Computed values

optB88-vdW gives monoclinic ReW3Se2Te6 (space group Pm) an atomic volume of 26.4 A^3/atom.